Calculated properties

H2O* on Al/Ni-terminated NiAl(110) was studied in rev-vdW-DF2, where its shortest bond from adsorbate O to surface Al equals 2.08 Å and its O-H bond length within the adsorbate equals 0.98 Å.
Within rev-vdW-DF2, OSiO* on Al/Rh-terminated RhAl(110) is found to have a shortest bond from adsorbate O to surface Al of 1.86 Å, a shortest bond from adsorbate Si to surface Rh of 2.27 Å, a shortest bond from adsorbate Si to surface Al of 2.59 Å and a O-Si bond length within the adsorbate of 1.61 Å.
Hacac adsorbed on Al-terminated RuAl(100) (Hacac: acetylacetone (enol)) was studied in rev-vdW-DF2 (remark: some starts fell apart, so it may be short-lived), where its shortest bond from adsorbate O to surface Al equals 1.87 Å, its shortest bond from adsorbate C to surface Al equals 2.11 Å, its longest C-C bond length within the adsorbate equals 1.52 Å and its longest C-O bond length within the adsorbate equals 1.53 Å.
Within r2SCAN+rVV10, atomic O adsorbed on amorphous Al2O3 with 7.2 F per nm² (surface concentration 0.90E14 cm-2) (remark: one small patch, and a learned potential made the glass; the surface is metastable, as it has a lower form; a bond of the surface opens) is found to have a shortest bond from adsorbate O to surface Al of 1.83 Å and a shortest bond from adsorbate O to surface O of 1.48 Å.